Calculated properties

crystal & space group & method & result \\
\hline
CuMnTeS & #160 & r²SCAN & one-dimensional r.m.s. amplitude of vibration of copper atoms at 298 K 0.136 Å; one-dimensional r.m.s. amplitude of vibration of manganese atoms at 298 K 0.129 Å; one-dimensional r.m.s. amplitude of vibration of tellurium atoms at 298 K 0.121 Å; one-dimensional r.m.s. amplitude of vibration of sulfur atoms at 298 K 0.121 Å \\
SnHgCu2SeS3 & Cm & r²SCAN & one-dimensional r.m.s. amplitude of vibration of copper atoms at 298 K 0.137 Å; one-dimensional r.m.s. amplitude of vibration of mercury atoms at 298 K 0.149 Å; one-dimensional r.m.s. amplitude of vibration of tin atoms at 298 K 0.099 Å; one-dimensional r.m.s. amplitude of vibration of selenium atoms at 298 K 0.107 Å; one-dimensional r.m.s. amplitude of vibration of sulfur atoms at 298 K 0.107 Å \\
Al(SeO$_4$)F & #15 & r²SCAN & one-dimensional r.m.s. amplitude of vibration of aluminum atoms at 298 K 0.071 Å; one-dimensional r.m.s. amplitude of vibration of selenium atoms at 298 K 0.065 Å; one-dimensional r.m.s. amplitude of vibration of oxygen atoms at 298 K 0.096 Å; one-dimensional r.m.s. amplitude of vibration of fluorine atoms at 298 K 0.086 Å \\
alpha-hydrogen iodate & - & r2SCAN+rVV10 & one-dimensional r.m.s. amplitude of vibration of hydrogen atoms at 298 K 0.169 Å; one-dimensional r.m.s. amplitude of vibration of iodine atoms at 298 K 0.091 Å; one-dimensional r.m.s. amplitude of vibration of oxygen atoms at 298 K 0.116 Å \\
Pb$_2$HgO$_2$I$_2$ & #12 & r2SCAN+rVV10 & one-dimensional r.m.s. amplitude of vibration of lead atoms at 298 K 0.118 Å; one-dimensional r.m.s. amplitude of vibration of mercury atoms at 298 K 0.119 Å; one-dimensional r.m.s. amplitude of vibration of oxygen atoms at 298 K 0.112 Å \\
Al$_3$AsSe$_3$ & #8 & r2SCAN+rVV10 & one-dimensional r.m.s. amplitude of vibration of aluminum atoms at 298 K 0.100 Å; one-dimensional r.m.s. amplitude of vibration of arsenic atoms at 298 K 0.091 Å; one-dimensional r.m.s. amplitude of vibration of selenium atoms at 298 K 0.105 Å \\
BaTi$_2$O$_5$ (BT2) & #5 & r²SCAN & one-dimensional r.m.s. amplitude of vibration of barium atoms at 298 K 0.082 Å; one-dimensional r.m.s. amplitude of vibration of titanium atoms at 298 K 0.066 Å; one-dimensional r.m.s. amplitude of vibration of oxygen atoms at 298 K 0.082 Å \\
LaPt$_2$B & #180 & r²SCAN & one-dimensional r.m.s. amplitude of vibration of lanthanum atoms at 298 K 0.083 Å; one-dimensional r.m.s. amplitude of vibration of platinum atoms at 298 K 0.089 Å; one-dimensional r.m.s. amplitude of vibration of boron atoms at 298 K 0.092 Å \\